Calculated properties

HISS gives La at the Hf position neighboring a H interstitial in m-hafnium(IV) oxide (spin magnetic moments of 1 and 0 μB in charge states -1 and -2, respectively, metastable in charge state -1) (remark: one charge is never the lowest (negative U); the host also self-traps holes; such values missed their lab check) a PL FWHM (0 K, hole capture, initial charge -2) of 0.52 eV.
HISS predicts that Pd at the Si position in beta-trisilicon tetranitride [P63/m, No. 176] (N↑ − N↓ equivalent to 3 μB at q = -1 and 2 μB at q = -2) (remark: the spin is unsure; such values missed their lab check) has a free-to-bound emission linewidth at 0 K (electron capture in charge state -1) of 0.49 eV and a PL FWHM (0 K, hole capture, initial charge -2) of 0.49 eV.